1. a free-standing (110) film of 3 cation layers cut from polar orthorhombic (Pca21) HfO2, polar axis c, bare: one-shot HSE06 on r²SCAN+rVV10 orbitals and geometries (remark: not checked against measurements; it may have no barrier to the lower form; only metastable; the k-mesh can miss a band edge) electron affinity (from the bulk band edge, mean of both faces) 0.43 eV